Calculated properties

crystal, space group, case, theory, γ_surf [J/m²]
Bi2Sr3O(150) slab, Cmcm, O termination above Bi, r²SCAN+rVV10, 0.61